Computed values

Formula & Symmetry & System & Method & Remark & Result \\
\hline
SiO2(101) (α-cristobalite, 4.9 single silanols/nm²) & - & band of the O-H stretch of weakly hydrogen-bonded OH bonded to Si (the higher in wavenumber of 2 such; one mode per cell) at the reacting site before the step Hf-O-H* + HfCl4 → Hf-O-HfCl3* + HCl (earlier: HfCl4 binds at O-H and loses Cl as HCl, then H2O replaces the grafted group's Cl with OH, releasing HCl (three times)), cell area 1.6 nm² & GGA-PBEsol & not checked against measurements; rough, from few k-points & infrared intensity (per cell, summed over both in-plane directions) 330 km/mol \\
hydroxylated monoclinic HfO2(-111), with 2.3 terminal OH and 2.3 bridging OH per nm² & - & Si atom (bonded to H and 3 C) of intact adsorbed SiHMe3, coverage 0.76 per nm² & r2SCAN ΔSCF on r2SCAN+rVV10 geometries & not checked against measurements & core-level Si 2p3/2 binding-energy shift (relative to Si bonded to H and 3 C in gaseous SiHMe3) -0.19 eV; initial-state part of the Si 2p3/2 shift (relative to Si bonded to H and 3 C in gaseous SiHMe3) 1.01 eV; final-state (screening) part of the Si 2p3/2 shift (relative to Si bonded to H and 3 C in gaseous SiHMe3) -1.20 eV \\
hexagonal Ru & P63/mmc, #194 & Na solute & r²SCAN & this method missed its lab check on differences between solutes & equilibrium activation energy of diffusion by vacancies, from its most stable site 4.55 eV \\
InGaZnO4 in the amorphous phase & - & Zn atom (neighbours O at 1.94, 1.96, 1.97 and 2.13 Å; nearest metal Zn at 2.87 Å; 2.11 Å from the defect) at an O vacancy (charge +2; the missing O was bonded to 1 In and 3 Zn; nearest metals Zn at 2.0 Å, Zn at 2.1 Å, In at 2.3 Å, Zn at 2.6 Å and In at 3.2 Å) & r²SCAN & not checked against measurements; a learned potential made the glass; without the cell's charged background, about 0.2 eV higher per unit of positive charge; with the core hole its sign may differ & initial-state Zn 1s binding-energy shift (relative to its element's mean in the defect-free film) 0.41 eV; initial-state Zn 1s binding-energy shift (relative to the same atom without the defect) 0.93 eV \\
H-terminated Si(100)-(2×1), one H per dimer atom, with 1.7 HF per nm² adsorbed & - & removal of one surface atom as SiF2(g), 1.18 nm² surface cell & HSE06//r2SCAN+rVV10 & not checked against measurements; a rebuilt layer, which a real surface needn't reach; an upper bound & removal energy (at the easiest site found, with any ligands taken from the surface) 3.21 eV \\
non-crystalline In–Ga–Zn oxide with [In]:[Ga]:[Zn] = 5:1:6 & - & O atom (bonded to 1 In, 1 Ga and 2 Zn; 3.21 Å from the defect) at an O vacancy (charge 0; the missing O was bonded to 1 In, 1 Ga and 2 Zn; nearest metals Ga at 1.5 Å, In at 2.0 Å, Zn at 2.1 Å, Zn at 2.8 Å and Zn at 2.9 Å) & HSE06 on r2SCAN geometries & such values missed their lab check; a learned potential made the glass & quadrupole coupling C_Q of ¹⁷O -3.00 MHz \\
shandite-type Rh3Pb2Se2 & - & DFT-r2SCAN optimised crystal structure & LAK & - & product ρλ of resistivity and mean free path (constant mean free path, along a) 26.2 ×10⁻¹⁶ Ω m²; product ρλ of resistivity and mean free path (constant mean free path, along c) 34.0 ×10⁻¹⁶ Ω m²; product ρλ of resistivity and mean free path (constant mean free path, from the conductivity's mean over directions) 28.3 ×10⁻¹⁶ Ω m² \\
bixbyite In2O3 & - & defect pair of a vacancy on the O sublattice and a vacancy on the In sublattice, q = 0, S = 1/2, 6-fold coordinated In site with a mean O–In distance of 2.19 Å, approximate C1 symmetry & HSE & this charge is never the stable one & net spin on all the In atoms -0.02 electrons; net spin on all the O atoms 1.02 electrons \\
one C dopant at a first-layer Ir lattice site of the Ir(111) slab & - & carbon relaxes away from the ideal site & rev-vdW-DF2 & this method missed its lab check on pure metals; metastable, as the impurity lies lower away from the site & substitution energy (C taken from gaseous CH4 minus 2 H2, Ir returned to solid Ir) 3.77 eV; segregation energy (from the like site 4.4 Å deep, negative if this site is favored) -0.80 eV \\
single Mo adatom on a pseudomorphic Pd overlayer two atomic layers thick on Mo(110) & - & - & RPBE & not checked against measurements; the adatom is metastable, as it's lower once it enters or rearranges the surface; it may sink or react before it hops; the adatom is partly embedded, or the surface buckles under it; probably depends on the cell's size; the added element's arrangement is assumed & barrier for exchange with a surface atom 0.403 eV \\
amorphous Ta2O5 surface bearing 4.7 OH groups per nm² & - & reaction [C5H7O2]* + MoCl5 → Cl* + [C5H7O2]MoCl4* at a full inhibitor layer of acetylacetone (enol) (bound by Hacac + OH* → C5H7O2* + H2O; 3.1 per nm²), 10 Pa gas pressure, 1.27 nm² cell & transition-state theory on r2SCAN+rVV10 & not checked against measurements; a higher saddle may lie on the way; an unconfirmed saddle; in the adsorbed product the ligand only bridges to the surface; one patch of a glass that a learned potential made; the product can fall back, so it assumes a further step that takes 1 s; the slab has a lower form; with estimated vibrations & log10 of the net rate per site in s⁻¹, ignoring competing reactions (250 °C) -8.7; log10 of the net rate per site in s⁻¹, ignoring competing reactions (400 °C) -9.7; log10 of the net rate per site in s⁻¹, ignoring competing reactions (550 °C) -10.3 \\
4H-SiC & - & Mn at the Si position, 4H polytype, charge -2, spin 5/2, on the hexagonal site of Si, about C3v symmetry, nucleus: C with 4 Si at 1.86 to 1.90 Å, 4.78 Å from the atom with the most spin, mean of 9 alike & HSE & - & isotropic ¹³C hyperfine coupling a 1.85 MHz; axial ¹³C hyperfine coupling b (A∥ = a + 2b) 0.32 MHz; net spin on the atom (in its Voronoi cell) 0.009 electrons; net s spin on the atom (in its PAW sphere) 0.001 electrons; net p spin on the atom (in its PAW sphere) 0.004 electrons \\
adsorbate layer of C6H6 on Al3Ti(110) with Al termination & - & surface cell area 1.87 nm² & RPBE//rev-vdW-DF2 & not checked against measurements; a forced packing, past saturation & mean adsorption energy per adsorbate (negative if bound) (3.2 per nm²) 1.23 eV \\
non-crystalline In–Ga–Zn oxide with [In]:[Ga]:[Zn] = 5:1:3 & - & O atom (bonded to 2 In, 1 Ga and 1 Zn; 3.07 Å from the defect) at an O vacancy holding one H (charge -1; as H on metal; the missing O was bonded to 2 In, 1 Ga and 1 Zn; nearest metals In at 1.8 Å, In at 1.9 Å, In at 2.7 Å, In at 3.3 Å and Ga at 3.6 Å) & r²SCAN & such values missed their lab check; a learned potential made the glass; it may ionize in a larger cell; metals trap two of the electrons, and in HSE06 such forms are almost never as stable as charge +1 & quadrupole coupling C_Q of ¹⁷O -3.50 MHz; field-gradient asymmetry η 0.56 \\
beta-Si3N4 & P63/m, #176 & defect pair of the H interstitial and P at the Si position, charge +1, spin 1/2, about C1 symmetry, nucleus: N with 3 Si at 1.73 to 1.74 Å, 2.41 Å from the atom with the most spin & HSE & this charge is never the stable one & net p spin on the atom (in its PAW sphere) 0.032 electrons \\
orthorhombic TiSi2 & Cmcm, #63 & interstitial Ti, one host Si atom pushed out of its lattice position & LAK + defect scattering theory & not checked against measurements; less reliable, as a host atom has left its site; another form may be the real one & residual resistivity in the dilute limit (averaged over directions) 63.4 μΩ cm per at.% \\